Simulation summary

aqueous conversion of [Ce(C2H3O2)3(H2O)4] (distorted tricapped trigonal prismatic, doublet, ligand bound by 5 carboxyl O) to [Ce(C2H3O2)3(H2O)5] (capped square antiprismatic, doublet, ligand bound by 4 carboxyl O), balanced by liquid water; ligand, in any protonation state: acetate | r²SCAN-D4/SMD//B3LYP-D4 with no outer waters (remark: not checked against measurements; Ce's f orbital was held fixed, which can move it by several kJ/mol) | standard Gibbs energy change (ΔG°, 25 °C) 7.5 kJ mol⁻¹
the aqueous conversion of [Hf(C5H9NO2)(OH)4(H2O)] (octahedral, singlet, ligand bound by 1 carboxyl O, protonated at amine N) to [Hf(C5H8NO2)(OH)3(H2O)2] (pentagonal bipyramidal, singlet, ligand bound by 1 amine N and 1 carboxyl O), balanced by liquid water; ligand, in any protonation state: L-prolinate | ωB97M-V/SMD//B3LYP-D4 with no outer waters (remark: not checked against measurements) | standard Gibbs energy change (ΔG°, 25 °C) 11.4 kJ mol⁻¹
aqueous conversion of [WO3(C2H4NO2)(C2H5NO2)]⁻ (distorted octahedral, singlet, ligand bound by 1 amine N and 2 carboxyl O, protonated at amine N) to [WO2(C2H4NO2)(C2H5NO2)(OH)2]⁻ (octahedral, singlet, ligand bound by 1 amine N and 1 carboxyl O, protonated at amine N), balanced by liquid water; ligand, in any protonation state: glycinate | ωB97M-V/SMD//B3LYP-D4 with no outer waters (remark: not checked against measurements) | standard Gibbs energy change (ΔG°, 25 °C) 16.1 kJ mol⁻¹
aqueous conversion of [Zr(C4H4O5)(OH)2(H2O)2] (pentagonal bipyramidal, singlet, ligand bound by 1 alcohol OH and 2 carboxyl O, protonated at coordinated alcohol O) to [Zr(C4H5O5)(OH)3(H2O)] (octahedral, singlet, ligand bound by 1 alcohol OH and 1 carboxyl O, protonated at carboxyl O and coordinated alcohol O), balanced by liquid water; ligand, in any protonation state: L-malate | ωB97M-V/SMD//B3LYP-D4 with 12 explicit outer waters and a learned potential's vibrations (remark: not checked against measurements; unsure by about 10 kJ/mol) | standard Gibbs energy change (ΔG°, 25 °C) 21.0 kJ mol⁻¹
aqueous conversion of [Cu(C5H7O2)2(H2O)2] (octahedral, doublet, ligand bound by 4 carbonyl O) to [Cu(C5H7O2)2] (square planar, doublet, ligand bound by 4 carbonyl O), balanced by liquid water; ligand, in any protonation state: acetylacetonate | r²SCAN-D4/SMD//B3LYP-D4 with no outer waters (remark: not checked against measurements) | standard Gibbs energy change (ΔG°, 25 °C) -7.4 kJ mol⁻¹
aqueous conversion of [Ag(C2O4)2(H2O)]³⁻ (tetrahedral, singlet, ligand bound by 3 carboxyl O) to [Ag(C2O4)2]³⁻ (tetrahedral, singlet, ligand bound by 4 carboxyl O), balanced by liquid water; ligand, in any protonation state: oxalate | ωB97M-V/SMD//B3LYP-D4 with 12 explicit outer waters and a learned potential's vibrations (remark: not checked against measurements; unsure by about 10 kJ/mol) | standard Gibbs energy change (ΔG°, 25 °C) 7.0 kJ mol⁻¹
aqueous conversion of [Hf(C2H3O2)2(OH)4]²⁻ (distorted pentagonal bipyramidal, singlet, ligand bound by 3 carboxyl O) to [Hf(C2H3O2)2(OH)4]²⁻ (octahedral, singlet, ligand bound by 2 carboxyl O), ligand, in any protonation state: acetate | ωB97M-V/SMD//B3LYP-D4 with no outer waters (remark: not checked against measurements) | standard Gibbs energy change (ΔG°, 25 °C) -3.7 kJ mol⁻¹
the aqueous conversion of [La(HO2)2(OH)(H2O)3] (roughly dodecahedral, singlet, ligand bound by 2 O and 2 OH, protonated at coordinated O ×2) to [La(HO2)2(OH)(H2O)5] (capped square antiprismatic, singlet, ligand bound by 1 O and 2 OH, protonated at coordinated O ×2), balanced by liquid water; ligand, in any protonation state: peroxide | r²SCAN-D4/SMD//B3LYP-D4 with no outer waters (remark: not checked against measurements) | standard Gibbs energy change (ΔG°, 25 °C) 12.9 kJ mol⁻¹
the aqueous conversion of [Fe(C2H7O7P2)(H2O)5]⁺ (octahedral, quintet, ligand bound by 1 phosphoryl O, protonated at alcohol O and phosphoryl O ×3) to [Fe(C2H7O7P2)(H2O)4]⁺ (octahedral, quintet, ligand bound by 2 phosphoryl O, protonated at alcohol O and phosphoryl O ×3), balanced by liquid water; ligand, in any protonation state: 1-hydroxyethane-1,1-diphosphonate | ωB97M-V/SMD//B3LYP-D4 with 12 explicit outer waters and a learned potential's vibrations (remark: not checked against measurements; unsure by about 10 kJ/mol) | standard Gibbs energy change (ΔG°, 25 °C) 11.0 kJ mol⁻¹
aqueous conversion of [Zr(H3SiO4)(OH)2(H2O)3]⁺ (distorted octahedral, singlet, ligand bound by 1 O, protonated at O ×3) to [Zr(H3SiO4)(OH)2(H2O)4]⁺ (pentagonal bipyramidal, singlet, ligand bound by 1 O, protonated at O ×3), balanced by liquid water; ligand, in any protonation state: silicate | r²SCAN-D4/SMD//B3LYP-D4 with no outer waters (remark: not checked against measurements) | standard Gibbs energy change (ΔG°, 25 °C) 32.0 kJ mol⁻¹
the aqueous conversion of [Ti(C2H3O2)(H2O)5]²⁺ (pentagonal bipyramidal, doublet, ligand bound by 2 carboxyl O) to [Ti(C2H4O2)(OH)(H2O)4]²⁺ (octahedral, doublet, ligand bound by 1 carboxyl O, protonated at carboxyl O), balanced by liquid water; ligand, in any protonation state: acetate | LC-ωPBE-D3(BJ)/SMD//B3LYP-D4 with no outer waters (remark: not checked against measurements) | standard Gibbs energy change (ΔG°, 25 °C) 16.0 kJ mol⁻¹
aqueous conversion of [La(C2H4NO2)2(H2O)5]⁺ (capped square antiprismatic, singlet, ligand bound by 2 amine N and 2 carboxyl O) to [La(C2H4NO2)2(H2O)4]⁺ (dodecahedral, singlet, ligand bound by 2 amine N and 2 carboxyl O), balanced by liquid water; ligand, in any protonation state: glycinate | r²SCAN-D4/SMD//B3LYP-D4 with no outer waters (remark: not checked against measurements) | standard Gibbs energy change (ΔG°, 25 °C) 2.7 kJ mol⁻¹
the aqueous conversion of [Ge(C6H4O2)(H2O)] (trigonal pyramidal, singlet, ligand bound by 2 phenolic O) to [Ge(C6H4O2)(H2O)2] (seesaw, singlet, ligand bound by 2 phenolic O), balanced by liquid water; ligand, in any protonation state: catecholate | LC-ωPBE-D3(BJ)/SMD//B3LYP-D4 with no outer waters (remark: not checked against measurements) | standard Gibbs energy change (ΔG°, 25 °C) 13.3 kJ mol⁻¹
aqueous conversion of [WOCl(OH)3(H2O)]⁻ (distorted octahedral, doublet) to [WOCl(OH)3]⁻ (trigonal bipyramidal, doublet), balancing H2O in the liquid state | LC-ωPBE-D3(BJ)/SMD//B3LYP-D4 with no outer waters (remark: not checked against measurements) | standard Gibbs energy change (ΔG°, 25 °C) -10.6 kJ mol⁻¹
aqueous conversion of [La(C6H5O7)(OH)(H2O)5]⁻ (square antiprismatic, singlet, ligand bound by 2 carboxyl O, protonated at alcohol O) to [La(C6H5O7)(OH)(H2O)3]⁻ (pentagonal bipyramidal, singlet, ligand bound by 1 alcohol OH and 2 carboxyl O, protonated at coordinated alcohol O), balanced by liquid water; ligand, in any protonation state: citrate | LC-ωPBE-D3(BJ)/SMD//B3LYP-D4 with no outer waters (remark: not checked against measurements) | standard Gibbs energy change (ΔG°, 25 °C) -28.5 kJ mol⁻¹
aqueous conversion of [Y(C3H3O4)(H2O)7]²⁺ (square antiprismatic, singlet, ligand bound by 1 carboxyl O, protonated at carboxyl O) to [Y(C3H3O4)(H2O)6]²⁺ (capped octahedral, singlet, ligand bound by 1 carboxyl O, protonated at carboxyl O), balanced by liquid water; ligand, in any protonation state: malonate | r²SCAN-D4/SMD//B3LYP-D4 with no outer waters (remark: not checked against measurements) | standard Gibbs energy change (ΔG°, 25 °C) 12.7 kJ mol⁻¹
the aqueous conversion of [Hf(C5H7O2)2(OH)2(H2O)] (pentagonal bipyramidal, singlet, ligand bound by 4 carbonyl O) to [Hf(C5H7O2)2(OH)2] (octahedral, singlet, ligand bound by 4 carbonyl O), balanced by liquid water; ligand, in any protonation state: acetylacetonate | r²SCAN-D4/SMD//B3LYP-D4 with no outer waters (remark: not checked against measurements) | standard Gibbs energy change (ΔG°, 25 °C) -15.2 kJ mol⁻¹
aqueous conversion of [Co(C2H7NO)2(H2O)2]³⁺ (octahedral, singlet, ligand bound by 2 alcohol OH and 2 amine N, protonated at coordinated alcohol O ×2) to [Co(C2H7NO)2(H2O)4]³⁺ (octahedral, singlet, ligand bound by 2 amine N, protonated at alcohol O ×2), balanced by liquid water; ligand, in any protonation state: ethanolamine | r²SCAN-D4/SMD//B3LYP-D4 with no outer waters (remark: not checked against measurements) | standard Gibbs energy change (ΔG°, 25 °C) 31.4 kJ mol⁻¹
aqueous conversion of [Ti(C2O4)3]²⁻ (distorted octahedral, singlet, ligand bound by 6 carboxyl O) to [Ti(C2O4)3(H2O)]²⁻ (capped octahedral, singlet, ligand bound by 6 carboxyl O), balanced by liquid water; ligand, in any protonation state: oxalate | LC-ωPBE-D3(BJ)/SMD//B3LYP-D4 with no outer waters (remark: not checked against measurements) | standard Gibbs energy change (ΔG°, 25 °C) 35.5 kJ mol⁻¹
the aqueous conversion of [Ce(CHO2)(H2O)7]²⁺ (dodecahedral, doublet, ligand bound by 1 carboxyl O) to [Ce(CHO2)(H2O)8]²⁺ (tricapped trigonal prismatic, doublet, ligand bound by 1 carboxyl O), balanced by liquid water; ligand, in any protonation state: formate | ωB97M-V/SMD//B3LYP-D4 with no outer waters (remark: not checked against measurements) | standard Gibbs energy change (ΔG°, 25 °C) 0.6 kJ mol⁻¹
aqueous conversion of [Y(C2H4O7P2)(H2O)4]⁻ (capped trigonal prismatic, singlet, ligand bound by 3 phosphoryl O, protonated at alcohol O) to [Y(C2H5O7P2)(OH)(H2O)5]⁻ (square antiprismatic, singlet, ligand bound by 2 phosphoryl O, protonated at alcohol O and phosphoryl O), balanced by liquid water; ligand, in any protonation state: 1-hydroxyethane-1,1-diphosphonate | LC-ωPBE-D3(BJ)/SMD//B3LYP-D4 with no outer waters (remark: not checked against measurements) | standard Gibbs energy change (ΔG°, 25 °C) 40.1 kJ mol⁻¹
aqueous conversion of [Sn(C2H3N3)2(H2O)3]²⁺ (roughly square pyramidal, singlet, ligand bound by 2 ring N, protonated at ring N ×2) to [Sn(C2H3N3)2(H2O)]²⁺ (trigonal pyramidal, singlet, ligand bound by 2 ring N, protonated at ring N ×2), balanced by liquid water; ligand, in any protonation state: 1,2,4-triazole | PBE0-D3(BJ)/SMD//B3LYP-D4 with no outer waters (remark: not checked against measurements) | standard Gibbs energy change (ΔG°, 25 °C) -2.9 kJ mol⁻¹
aqueous conversion of [Cd(C2H7NO)2(H2O)2]²⁺ (octahedral, singlet, ligand bound by 2 alcohol OH and 2 amine N, protonated at coordinated alcohol O ×2) to [Cd(C2H7NO)2(H2O)4]²⁺ (pentagonal bipyramidal, singlet, ligand bound by 1 alcohol OH and 2 amine N, protonated at alcohol O and coordinated alcohol O), balanced by liquid water; ligand, in any protonation state: ethanolamine | ωB97M-V/SMD//B3LYP-D4 with 12 explicit outer waters and a learned potential's vibrations (remark: not checked against measurements; unsure by about 10 kJ/mol) | standard Gibbs energy change (ΔG°, 25 °C) 25.0 kJ mol⁻¹
aqueous conversion of [Mo(C6H4O2)(OH)2(H2O)2] (distorted octahedral, triplet, ligand bound by 2 phenolic O) to [MoO(C6H4O2)(H2O)2] (square pyramidal, singlet, ligand bound by 2 phenolic O), balanced by liquid water; ligand, in any protonation state: catecholate | PBE0-D3(BJ)/SMD//B3LYP-D4 with no outer waters (remark: not checked against measurements) | standard Gibbs energy change (ΔG°, 25 °C) 24.0 kJ mol⁻¹